DFT results

Formula & System & Method & Remark & Result \\
\hline
gas-phase ligand exchange WH2Cp2 + Al(CH3)3 → WH(CH3)Cp2 + AlH(CH3)2 & - & r2SCAN-D4//ωB97X-D3(BJ) & not checked against measurements & ΔH of reaction at 298 K 79.8 kJ/mol \\
vapor-phase conversion of SiH$_3$N(CH$_3$)$_2$ and SiH$_2$I$_2$ into SiH$_3$I and SiH$_2$IN(CH$_3$)$_2$ by exchange of ligands & - & PW6B95-D3(BJ)//ωB97X-D3(BJ) & not checked against measurements & ΔH of reaction at 298 K -22.0 kJ/mol \\
gas-phase reaction CH3Br → CH3 + Br & - & CCSD(T)//PBE0-D3(BJ) & - & molar reaction enthalpy at 298 K 287.4 kJ/mol \\
gas-phase reaction CH3C(CH2)NH2 → CH3CCH + NH3 & - & CCSD(T)//PBE0-D3(BJ) & not checked against measurements & molar reaction enthalpy at 298 K 124.2 kJ/mol \\
the gas-phase reaction ZnHF → Zn + HF & - & r2SCAN-D4//PBE0-D3(BJ) & not checked against measurements & enthalpy change of the reaction at 298 K 86.8 kJ/mol \\
vapor-phase conversion of WF$_6$ and Zn(C$_2$H$_5$)$_2$ into W(C$_2$H$_5$)F$_5$ and Zn(C$_2$H$_5$)F by exchange of ligands & - & ωB97M-V//ωB97X-D3(BJ) & not checked against measurements & ΔH of reaction at 298 K 38.5 kJ/mol; ΔG$_{rxn}$ (100 °C, 1 bar) 32.4 kJ/mol; ΔG$_{rxn}$ (200 °C, 1 bar) 30.8 kJ/mol; ΔG$_{rxn}$ (300 °C, 1 bar) 29.1 kJ/mol; ΔG$_{rxn}$ (400 °C, 1 bar) 27.4 kJ/mol \\
gas-phase reaction SiH3(NEt2) → SiH(NEt2) + H2 & - & ωB97M-V//PBE0-D3(BJ) & - & enthalpy change of the reaction at 298 K 144.8 kJ/mol; Δ$_r$G (298 K, 1 bar) 111 kJ/mol; Δ$_r$G (500 K, 1 bar) 87 kJ/mol; Δ$_r$G (700 K, 1 bar) 62 kJ/mol \\
vapor-phase conversion of TaF$_5$ and AlI$_3$ into TaF$_4$I and AlFI$_2$ by exchange of ligands & - & ωB97M-V//ωB97X-D3(BJ) & not checked against measurements & ΔH of reaction at 298 K 17.0 kJ/mol; ΔG$_{rxn}$ (100 °C, 1 bar) 9.4 kJ/mol; ΔG$_{rxn}$ (200 °C, 1 bar) 7.1 kJ/mol; ΔG$_{rxn}$ (300 °C, 1 bar) 4.9 kJ/mol; ΔG$_{rxn}$ (400 °C, 1 bar) 2.6 kJ/mol \\
vapor-phase conversion of GaF$_3$ and AlI$_3$ into GaF$_2$I and AlFI$_2$ by exchange of ligands & - & CCSD(T)//ωB97X-D3(BJ) & not checked against measurements & ΔH of reaction at 298 K -83.5 kJ/mol \\
gas-phase reaction Ir(EtCp)(cod) → IrH(cod) + cyclo[C(CHCH3)CHCHCHCH] & cod: 1,5-cyclooctadiene & ωB97M-V//PBE0-D3(BJ) & not checked against measurements & molar reaction enthalpy at 298 K 359.1 kJ/mol \\
gas-phase reaction cyclo[CH(CH2CH3)CH2CH2CH2CH2] → cyclo[CH(CH2)CH2CH2CH2CH2] + CH3 & - & RPBE//PBE0-D3(BJ) & not checked against measurements & molar reaction enthalpy at 298 K 328.5 kJ/mol \\
gas-phase silylation Rh(acac)3 + SiH4 → Rh(SiH3)(acac)2 + Hacac & Hacac: acetylacetone (enol), acac: acetylacetonate & r2SCAN-D4//ωB97X-D3(BJ) & not checked against measurements & ΔH of reaction at 298 K 12.9 kJ/mol \\
vapor-phase conversion of SiF$_4$ and SiH$_3$N(CH$_3$)$_2$ into SiF$_3$N(CH$_3$)$_2$ and SiH$_3$F by exchange of ligands & - & r2SCAN-D4//ωB97X-D3(BJ) & not checked against measurements & ΔH of reaction at 298 K -12.1 kJ/mol \\
gas-phase reaction Zn(NHMe)2 → ZnH(NHMe) + HN=CH2 & - & PBE0-D3(BJ) & not checked against measurements & enthalpy change of the reaction at 298 K 119.8 kJ/mol; entropy change of the reaction at 298 K and 1 bar 153 J/(mol K) \\
the gas-phase protolysis SiH2I2 + CH3OH → SiH2IOCH3 + HI & - & CCSD(T)//ωB97X-D3(BJ) & - & ΔH of reaction at 298 K -29.1 kJ/mol \\
gas-phase reaction CH3CH(CH3)CHC(CH3)CH3 → CH3CHCHC(CH3)CH3 + CH3 & - & r2SCAN+rVV10//PBE0-D3(BJ) & - & molar reaction enthalpy at 298 K 259.8 kJ/mol \\